| Formula | Case | Method | Remark | Result |
|---|---|---|---|---|
| Si0.5Ge0.5(100) with Si–OH and Ge–H on every dimer, alternating between the two sides of the row | etch step (*Ge)2(*GeH)Si(OH) + HCl(g) → (*Ge)2(*GeH)SiCl + H2O(g) (HCl replacing OH), Si site, starting coordination 1 O (1.66 Å) + 3 Ge (2.39, 2.39, 2.46 Å), rupture of the 1.66 Å bond, lateral cell area 1.22 nm² | RPBE//r²SCAN+rVV10 | r2SCAN+rVV10 missed its lab check on barriers; one random arrangement of the alloy | activation energy Ea with respect to the adsorbed reactant state 0.93 eV; barrier height relative to the separated reactants 0.81 eV; E(TS) − E(adsorbed products) 0.97 eV |
| (Ca, O)-codoped zb-Al0.67Sc0.33N (Ca on 8.33% of cation sites, O on 8.33% of anion sites) | zero external stress, random alloy modelled by one Al28Sc16Ca4N44O4 SQS | DFT (PBEsol) | not checked against measurements | lattice constant a 4.592 Å |
| isolated Ag adatom at a close-packed step edge of Mo(110) | - | DFT (PBEsol) | - | step attachment energy at the ascending step edge, relative to the terrace (negative if bound to the step) -0.475 eV |
| a-SiO2 (4.1 OH/nm²) | band of the Hf-N stretch of N bonded to two C and Hf (mixed with the rock of CH3 bonded to C; skeletal bend at N bonded to two C and Hf; the higher in wavenumber of 2 such; one mode per cell) at the reacting site before the step O-H* + O-Hf(NEtMe)3* → (O)2Hf(NEtMe)2* + HNEtMe (earlier: Hf(NEtMe)4 binds at O-H and loses NEtMe as HNEtMe), simulation cell of 1.5 nm² | DFT (PBEsol) | such values missed their lab check in r2SCAN+rVV10; one small patch, and a learned potential made the glass | harmonic frequency ω 570 1/cm |
| Al(C2H5)F adsorbed on the Al-terminated Al3Ti(110) surface | - | rev-vdW-DF2 | this method missed its lab check | formation energy ΔEf with respect to solid aluminum and gaseous CH4, HF and H2 -1.21 eV |
| Ru(0001) + 6.0 Cl nm⁻² (terrace) | etch step *RuOCl + *Cl → RuOCl2(g) (the Ru is an adatom, and takes Cl from the terrace), cell area 1.01 nm² | r²SCAN+rVV10 | the saddle may be that of another motion | zero-point-energy contribution to the activation barrier 0.00 eV |
| thermal Ir ALD on Ir(111) using Ir(EtCp)(CO)2 followed by O2 and then NH3 | doses: 10 Pa for 2 s then 100 Pa for 10 s then 100 Pa for 10 s, with 5 s purges | a mean-field microkinetic model on RPBE//rev-vdW-DF2 (worse than guessing on published processes) | this model missed its lab check; the precursor already loosens a ligand as it lands; the model has no sink for the precursor's carbon, so any that stays limits growth; etching, with solid C favoured; that may be false, as this functional puts deposition too far uphill; etching may be this functional's error | net areal density of Ir atoms added per cycle at 100 °C -40 atoms/nm²; net areal density of Ir atoms added per cycle at 200 °C -620 atoms/nm²; net areal density of Ir atoms added per cycle at 300 °C -4100 atoms/nm² |
| gas-phase reaction Sn(iPr)(NMe2)3 + NH3 → Sn(iPr)(NH2)(NMe2)2 + HNMe2 | - | r²SCAN-D4//PBE0-D3(BJ) | not checked against measurements | ΔH_rxn at 298 K 1.5 kJ mol⁻¹ |